{"formula": "V4FeNi5", "sg": "P4/mmm", "xc": "r²SCAN", "largest spin moment within a sphere [μB]": 2.93}
{"formula": "RbB5O6(OH)4·2H2O", "sg": "Aea2", "xc": "r2SCAN+rVV10", "mean Bader charge (Rb) [e]": 0.91, "mean Bader charge (H) [e]": 0.64, "mean Bader charge (B) [e]": 2.43, "mean Bader charge (O) [e]": -1.52}
{"formula": "C28H32NiP2S2", "sg": "P-1", "xc": "r2SCAN+rVV10", "calculated least direct gap [eV]": 2.07}
{"formula": "Li2TlTmCl6", "sg": "R-3", "xc": "r2SCAN+rVV10 shifted to the HSE06 gap", "remark": "4f levels left out", "onset of direct absorption at 1 per μm [eV]": 5.87, "calculated onset above band gap [eV]": 0.28, "onset of direct absorption at 10 per μm [eV]": 6.00, "direct absorption at 589 nm [per μm]": 0.00, "efficiency of an ideal solar cell 0.5 μm thick by direct absorption [%]": 0.0}
{"formula": "ordered HfIn0.5Al0.5", "sg": "P4/mmm", "xc": "r²SCAN", "interband ε2 (0.5 eV)": 35, "interband ε2 (0.75 eV)": 33, "interband ε2 (1 eV)": 28, "interband ε2 (1.25 eV)": 26, "interband ε2 (1.5 eV)": 22, "interband ε2 (2 eV)": 16}
{"formula": "CoMnCr2O6", "sg": "R3", "xc": "r2SCAN+U", "bulk over shear modulus": 2.01, "longitudinal sound speed [km/s]": 8.25, "transverse sound speed [km/s]": 4.51, "mean sound speed [km/s]": 5.03, "Debye temperature [K]": 702, "minimum lattice thermal conductivity [W/(m K)]": 2.1}
{"formula": "Zr6SnN", "sg": "R-3", "xc": "r²SCAN", "reflectance (450 nm) [%]": 50, "reflectance (550 nm) [%]": 52, "reflectance (633 nm) [%]": 54, "reflectance (650 nm) [%]": 54}
{"formula": "Y4RuIr", "sg": "P2_1/c", "xc": "r²SCAN", "field gradient Vzz (Ru) [×10²¹ V/m²]": -8.07, "field gradient's asymmetry (Ru)": 0.10, "quadrupole coupling size (Ru) [MHz]": 89.7, "highest NQR line (Ru) [MHz]": 26.9}
{"formula": "CePtCl6", "sg": "C2/m", "xc": "r2SCAN+rVV10", "mean Bader basin volume (Ce) [Å³]": 18.1, "mean Bader basin volume (Pt) [Å³]": 19.8, "mean Bader basin volume (Cl) [Å³]": 29.8}
{"formula": "Ca2HfTiN4", "sg": "P2/m", "xc": "HSE06", "calculated band gap [eV]": 1.07}
{"formula": "Na2Sc2ZrSe6", "sg": "C2/m", "xc": "r2SCAN+rVV10 shifted to the HSE06 gap", "refractive index at 589 nm (perpendicular to the ab plane)": 2.61, "refractive index at 589 nm (along a)": 3.15, "refractive index at 589 nm (along b)": 3.16}
{"formula": "V5RhIr4", "sg": "P4/mmm", "xc": "r²SCAN", "mean interband ε2 from 800 to 2500 nm": 27}
{"formula": "PdVSe5", "sg": "Cmcm", "xc": "HSE06", "calculated band gap [eV]": 0.00}
{"formula": "AuTc(PO4)2", "sg": "P-1", "xc": "r2SCAN shifted to the HSE06 gap", "refractive index at long wavelengths": 2.12, "electronic permittivity": 4.49, "refractive index at 589 nm": 2.77, "birefringence at long wavelengths": 0.404, "birefringence at 589 nm": 1.506, "onset of direct absorption at 1 per μm [eV]": 2.14}
{"formula": "ordered Hf2.5Zr0.5C2", "sg": "C2/m", "xc": "r²SCAN", "plasma frequency [eV]": 2.67, "rms Fermi velocity [×10⁵ m/s]": 2.47, "resistivity times mean free path [×10⁻¹⁶ Ω m²]": 21.8, "lowest plasma frequency [eV]": 1.92, "highest plasma frequency [eV]": 3.60, "resistivity times mean free path along best axis [×10⁻¹⁶ Ω m²]": 13.2}
{"formula": "ThAl4C4", "sg": "I4/m", "xc": "r2SCAN shifted to the HSE06 gap", "refractive index at long wavelengths": 3.29, "electronic permittivity": 10.9, "refractive index at 589 nm": 3.28, "birefringence at long wavelengths": 0.148, "birefringence at 589 nm": 0.057, "onset of direct absorption at 1 per μm [eV]": 0.90}